Calculated properties

compound & symmetry & case & theory & surface IP [eV] \\
\hline
Y5Ir2O12 & C2/m & (001) surface, ending in half a plane of Ir over 2 O, from the bulk band edges & HSE06 & 6.6 \\